formula & space group & case & method & remark & result \\
\hline
Cs$_{2}$KInCl$_{4}$ & P2/m, #10 & - & DFT-PBEsol & - & enthalpy of formation -1.69 eV atom⁻¹ \\
TlLaHgBr$_{6}$ & P312, #149 & at a pressure of 1 GPa & HSEsol & - & volume 34.7 Å^3/atom \\
Ba$_{2}$SrNa & P4mm, #99 & - & DFT-PBEsol & doubtful & phonon resistivity ρ$_{ph}$ perpendicular to c at T = 300 K 66.30 μΩ·cm; c-axis ρ$_{e}$-ph at 300 K 133.8 μΩ·cm; e-ph coupling constant 0.347; electronic mean free path at T = 300 K 5.329 nm \\
Rh7Ga & Fm-3m & - & DFT-r2SCAN & - & density ρ 11.96 g/cm^3; average nearest-neighbor distance ⟨d$_{NN}$⟩ 2.687 angstrom; lattice parameter along the a axis 7.599 angstrom; average of the 12 shortest interatomic distances from the Rh site 2.687 angstrom \\
InGaAl4N5As & Cm & - & PET-OMat-S (machine-learned potential) & - & enthalpy of formation -0.77 eV atom⁻¹ \\
ordered Sn$_{0.75}$Si$_{0.25}$S$_{2}$ & P-4, #81 & - & DFT-r2SCAN & - & largest normal-mode wavenumber at the simulation cell's Brillouin-zone center 531.5 cm-1; energy relative to the composition-weighted average of SiS$_{2}$ and SnS$_{2}$ in their I-42d forms -5.309 meV/atom \\
CaCu$_{2}$Al & R-3m, #166 & - & DFT-r2SCAN & - & computed band gap 0.00 eV \\
L12 Ni$_{3}$Al & - & - & DFT-PBEsol & - & volume 10.9 Å^3/atom \\